Computed values

crystal, system, theory, remark, ΔE_rxn (electronic) [eV], "ΔG_rxn (200 °C, each gas at 1 bar) [eV]", "ΔG_rxn (300 °C, each gas at 1 bar) [eV]", "ΔG_rxn (400 °C, each gas at 1 bar) [eV]"
overall reaction TaI5(g) + (13/4) SiH2I2(g) = TaSi2(s) + (5/4) SiI4(g) + (13/2) HI(g), -, RPBE//rev-vdW-DF2, "this method missed its lab check, putting depositions too far uphill", 2.89, 0.73, 0.34, -0.05
reaction Ni(tmeda)Cl2(g) + [Al(CH3)3]2(g) → Ni(s) + 2 Al(CH3)2Cl(g) + tmeda(g) + C2H2(g) + 2 H2(g), tmeda: tetramethylethylenediamine, rev-vdW-DF2, "this method missed its lab check, putting depositions too far uphill", 2.31, -1.23, -1.84, -2.46